According to HSE06, La on Hf's site in monoclinic HfO2 (space group P21/c) (charge -1) has a distance from La to O (the nearest O) of 2.22 Å, a stretching force constant between La and O (the nearest O) of 8.4 eV/Å², a distance from La to O (the 2nd nearest O) of 2.24 Å, a stretching force constant between La and O (the 2nd nearest O) of 7.2 eV/Å², a distance from La to O (the 3rd nearest O) of 2.29 Å and a stretching force constant between La and O (the 3rd nearest O) of 6.6 eV/Å².
At the r²SCAN level, indium-site lanthanum in cubic In$_{2}$O$_{3}$ (C2-symmetric In site, neutral) shows a distance from La to O (the 2 nearest O) of 2.29 Å, a stretching force constant between La and O (the 2 nearest O) of 6.3 eV/Å², a distance from La to O (the 3rd to 4th nearest O) of 2.37 Å, a stretching force constant between La and O (the 3rd to 4th nearest O) of 4.8 eV/Å², a distance from La to O (the 5th to 6th nearest O) of 2.43 Å and a stretching force constant between La and O (the 5th to 6th nearest O) of 3.6 eV/Å².
At the HSE06 level, La on Al's site in α-Al2O3 (space group R-3c) (neutral, La relaxed off the site) shows a distance from La to O (the 3 nearest O among the neighbors of La and of its starting site) of 2.13 Å, a stretching force constant between La and O (the 3 nearest O among the neighbors of La and of its starting site) of 15.5 eV/Å², a distance from La to O (the 4th to 6th nearest O among the neighbors of La and of its starting site) of 2.47 Å and a stretching force constant between La and O (the 4th to 6th nearest O among the neighbors of La and of its starting site) of 2.7 eV/Å².
According to PBEsol, indium-site lanthanum in ZnInGaO$_{4}$ (space group R3m) (ordered model, neutral) (remark: its small supercell probably lowers the symmetry) has a distance from La to O (the 4 nearest O) of 2.37 Å, a stretching force constant between La and O (the 4 nearest O) of 4.2 eV/Å², a distance from La to O (the 5th to 6th nearest O) of 2.38 Å and a stretching force constant between La and O (the 5th to 6th nearest O) of 4.0 eV/Å².